Calculated properties

r²SCAN + harmonic transition-state theory predicts that Hᵢ migration in niobium disilicide in P6₂22 (over-barrier hopping only, along [001], where transport is fastest, 1 bar H₂ atmosphere, treated as an ideal dilute solution without compound formation) (remark: not checked against measurements) has a common logarithm of the permeability coefficient in atoms per metre per second at 100 °C of 1.9, a common logarithm of the permeability coefficient in atoms per metre per second at 400 °C of 9.7 and a common logarithm of the permeability coefficient in atoms per metre per second at 800 °C of 13.4. r²SCAN with semicore states predicts that a Zn atom (bonded to 4 O at 1.92 to 2.12 Å) in amorphous 1:3:2 indium-gallium-zinc oxide (melt-quench model no. 6, without defects) (remark: such values missed their lab check; a learned potential made the glass) has an electric quadrupole interaction constant C_Q(⁶⁷Zn) of 32.5 MHz. LDA on PBEsol geometries gives random substitution of aluminum by zinc in nickel monoaluminide in Pm3̄m (defect-to-lattice-site ratio 25.0:100, corresponding to 50% of the aluminum positions) an electronic density of states at the Fermi energy, N(EF) of 0.47 states/(eV atom). LAK + Landauer transport gives C at the Σ9 (114)[1-10] symmetric tilt grain boundary in fcc Ir (interstitial, 0.8 solute atoms per nm²) (remark: the same calculation in r2SCAN missed its lab check on pure metals' clean boundaries; a lower structure may exist; may not be converged) a ΔRA relative to the clean boundary of 0.035 fΩ m², an area-specific resistance of 0.605 fΩ m², a mean reflection coefficient for electrons of 54.9 % and a ballistic Landauer conductance per unit area of 0.9077 ×10¹⁵ S/m². r²SCAN+rVV10 with spin–orbit coupling predicts that an adatom of Cl on free-standing monolayer GeSe (puckered) (remark: such values missed their lab check) has an ε(+/−) − Ev of 0.44 eV, an Ec − ε(+/−) of 1.13 eV and a Fermi-level position of the +1/-1 charge-state transition, with the vacuum level as zero of -4.53 eV. rev-vdW-DF2 gives the band of the antisymmetric Mo-N stretch of N bonded to two C and two Mo (mixed with the skeletal bend at N bonded to two C and two Mo; one mode per cell) at the reacting site before the step NMe2* → MeN=CH2* + H* (earlier: NMe2 is adsorbed alone) on clean (110) surface of molybdenum (1.1 nm² surface cell) (remark: not checked against measurements) an IIR per cell (E ⊥ surface) of 0.0 km/mol. r²SCAN on r²SCAN+rVV10 geometries predicts that an O atom (bonded to C, and to La of the surface; accepting an H bond from O) of intact adsorbed hexafluoroacetylacetone (enol) on bare hexagonal La₂O₃(0001) surface (adsorption density 0.83 nm⁻²) has a ground-state Bader charge of O of -1.25 e. r²SCAN+rVV10 gives the reaction H2 → H* + H* (dissociative adsorption) on clean GaAs(110) (1.35 nm² supercell) a Bader net atomic charge on the reacting Ga atom, transition state of 0.80 e and a Bader net atomic charge on the reacting As atom, transition state of -0.55 e. r²SCAN+rVV10 predicts that tetragonal (P42/nmc) ZrO₂:Ga with Ga at a cation-site fraction of 6.25% and compensating V_O at an O-site fraction of 1.56% (εxx = εyy = -3% referred to the polar phase's (001) plane, this phase's own lowest-energy orientation, one SQS realization, Zr₃₀Ga₂O₆₃) has an average in-plane normal stress, (σ1 + σ2)/2, tension positive of -7.8 GPa. DFT-PBEsol gives tantalum trialuminide in I4/mmm (D0₂₂, shear (001)/[110], all other stress components relaxed) (remark: the same calculation in r2SCAN missed its lab check; in r2SCAN an instability sets in before the peak) a theoretical strength in shear τth (first local maximum of the Cauchy stress) of 16.6 GPa. r²SCAN ΔSCF on r²SCAN+rVV10 geometries gives a surface O atom (bonded to Si, and to Si of the adsorbate; 0.3 Å below the adsorbate-free surface's top heavy atom) beside the adsorbed product of the step O-SiH3* + N2H4 → O-SiH2(NHNH2)* + H2 (earlier: SiH3(NiPr2) binds at O-H and loses NiPr2 as HNiPr2) on (101) face of alpha-cristobalite SiO₂ carrying 4.9 hydroxyls per square nanometre as single silanols (adsorption density 0.61 nm⁻²) (remark: its lab check passed, but had no case like this; the product may have lower forms) an O 1s core ionization energy (relative to the vacuum level of the surface with no adsorbate, calibrated using one experimental peak) of 537.83 eV, an O 1s core-level shift with respect to the substrate line of -0.14 eV, a ΔBE_initial(O 1s) vs. substrate peak of -0.11 eV and a relaxation contribution to the O 1s chemical shift with respect to the substrate peak of -0.03 eV. rev-vdW-DF2//r²SCAN+rVV10 predicts that the etch step *HfCl + HCl(g) → *HfCl-Cl + H (on 1 O), where Cl is shared with Hf (HCl splitting its H-Cl bond; once the site has reacted with 1 HCl) on bare monoclinic HfO2(-111) (1.31 nm² cell) (remark: not checked against measurements; a higher saddle may lie on the way; a lower path may exist; other bonds change too; the product isn't quite the equation's; the saddle covers only a later part of the step; the saddle covers only part of the step) has an Ea,rev of 0.28 eV. r²SCAN+rVV10//rev-vdW-DF2 predicts that the reaction OC(O)CC(O)O* → CC(O)O* + CO2* on Pt(111) (remark: the same calculation in rev-vdW-DF2 missed its lab check) has an activation energy from the adsorbed reactant of 0.77 eV. rev-vdW-DF2//r²SCAN+rVV10 gives the etch step (*Ge)2(*GeH)GeF + H2O(g) → (*Ge)2GeF(OH) + *GeH2 (H2O breaking the Ge-Ge dimer bond) on Ge(100)-(2×1):H with one H per dimer atom (cell area 1.28 nm²) (remark: r2SCAN+rVV10 missed its lab check on barriers) an intrinsic activation barrier (referenced to the adsorbed reactants) of 1.03 eV. r²SCAN on r²SCAN+rVV10 geometries predicts that a surface Al atom (bonded to 3 N, and to F of the adsorbate; 1.8 Å below the adsorbate-free surface's top heavy atom) beside intact adsorbed HF on F-covered AlN(0001) (3 F per 4 topmost Al) (adsorption density 1.00 nm⁻²) (remark: the slab has an unscreened polarization field; partly dissociated, with a bond stretched by over 18%; a bond of the surface opens) has a ground-state Bader charge of Al of 2.43 e and a final-state partial charge on Al from Bader analysis, including the charge of the core hole of 2.76 e. HISS gives Cᵢ in monoclinic zirconium dioxide (spin magnetic moments of 0 and 1 μB in charge states +4 and +3, respectively, metastable in charge state +3) (remark: one charge is never the lowest (negative U); this method missed its lab check) an ε(4+/3+) − Ev of 3.66 eV and an Ec − ε(4+/3+) of 2.48 eV.